Simulation summary

Within r2SCAN+rVV10 with HSE06 band edges, the vacancy in trigonal Te (growth conditions giving the lowest defect formation energy) (remark: further charges may be stable) is found to have a formation energy (E$_{F}$ = E$_{g}$/2) of 0.99 eV. The (100) surface of KCN [Pmmn] (ending in KCN over KCN, from the bulk band edges) was studied in HSE06, where its E$_{vac}$ − E$_{CBM}$ equals 0.2 eV. Dy at the Cu position in Cu1 Nb3 O8 [P2$_{1}$/c, No. 14] was studied in r2SCAN with HSE06 band edges (remark: further charges may be stable), where its 0–0 transition energy for hole capture starting from charge state +1 equals 1.47 eV, its reorganisation energy λ for hole capture by a centre of charge +1 equals 0.32 eV, its mean phonon energy of the q → q + 1 hole-capture transition with q = +1 equals 79 meV, its lower limit on the Huang–Rhys factor for hole capture by a center of charge +1 equals 4.1, its classical nonradiative hole-trapping barrier (defect charge +1 before capture) equals 1.02 eV and its peak emission energy E$_{em}$ for hole capture at charge +1 (if radiative) equals 1.15 eV. The N-Li pair (N$_\text{As}$–Li$_\text{i}$) in ZB GaAs was studied in HSE06, where its binding energy (N$_\text{As}$[0] + Li$_\text{i}$[+] ⇌ (N$_\text{As}$–Li$_\text{i}$)[+], positive means attraction) equals -0.22 eV. Within r2SCAN+rVV10 with HSE06 band edges, a Te antisite on the Cd site in Cd3 Mg1 Te4 [Amm2, No. 38] (crystallographic site 2a located at 0, 0, 0.5) is found to have a number of unpaired electrons (q = +2) of 0.00, a number of unpaired electrons (q = +1) of 1, a number of unpaired electrons (q = 0) of 0.00, a number of unpaired electrons (q = -1) of 1 and a number of unpaired electrons (q = -2) of 0.00. W at infinite dilution in WC-type NbN was studied in r²SCAN (remark: it replaces Nb), where its dissolution energy at saturation equals -0.09 eV and its ΔV on adding the solute equals -1.7 Å³ per solute atom. The (101) surface of K2MnF4 [I4/mmm] (ending in half a plane of F over K, from the bulk band edges) was studied in r2SCAN+U, where its E$_{vac}$ − E$_{CBM}$ equals 0.6 eV. Within r²SCAN, the Cl1 O4 Sr2 V1 (010) surface [Pbcm, No. 57] (terminated by Sr over 2 O) is found to have a shift of the outer Sr atoms toward the vacuum, relative to the slab midplane of -0.36 Å. The (0001) surface of Sc6Mg3O [R-3m] (ending in O over 3 Sc) was studied in r²SCAN, where its WF equals 3.7 eV. Within r2SCAN with HSE06 band edges, P vacancy in Mg2Si2As3P [C2] (remark: further charges may be stable) is found to have a zero-phonon transition energy for electron capture by the q = +1 defect of 0.98 eV, a reorganization energy for electron capture by the q = +1 defect of 0.26 eV, an average phonon energy ⟨ħω⟩ for electron trapping at a defect of charge +1 of 27 meV, a lower bound on the Huang–Rhys factor S for electron capture in charge state +1 of 9.6, a classical electron capture barrier ΔE$_{b}$ (initial charge +1) of 0.50 eV and a PL band maximum ħω_max for radiative capture of a CBM electron in charge state +1 of 0.72 eV. the C$_{7}$H$_{9}$BrCuN (100) surface [C2/c, No. 15] (terminated by Cu over H) was studied in r2SCAN+rVV10, where its shift of the outer Cu atoms toward the vacuum, relative to the slab midplane equals -0.67 Å. the Cr2 Ga1 K1 O8 (001) surface [C2/m, No. 12] (terminated by a half layer of K over O) was studied in r²SCAN, where its shift of the outer K atoms toward the vacuum, relative to the slab midplane equals -0.24 Å.